First-principles data

## α-cristobalite SiO2(101) with 4.9 single silanols per nm², etch step (*O)3SiH + HF(g) + H2O(g) → (*O)3SiF + H2(g) + H2O(g) (HF replacing H, with H2O as the proton's relay), 1.63 nm² cell
r2SCAN+rVV10 results
remark: this method missed its lab check on barriers
activation barrier (from the adsorbed state): 1.26 eV
transition-state energy (relative to the separated reactants): -0.11 eV
reverse barrier (from the adsorbed products): 2.16 eV